DFT results

formula, space group, system, theory, result
Sr7MgHg8S16, P-1, -, HSEsol, energy of formation -1.2 eV per atom
Ca₆HfO₈, "Fm3̄m, cubic", Na dopant on a Ca site (Na_Ca), "the study of a defect (r²SCAN, against HSE06's band edges, with one trapped carrier's self-interaction removed)", "defect's formation energy in mid-gap, under the growth that favours it -0.43 eV"